{"formula": "BiSbS3", "sg": "Pnma", "case": "(301) surface", "xc": "r2SCAN+rVV10", "specific surface energy [J/m^2]": 0.3}
{"formula": "Ba2 P2 Se6", "sg": "P21/c, monoclinic", "xc": "r²SCAN", "elastic shear modulus [GPa]": 12, "modulus of elasticity in tension [GPa]": 31}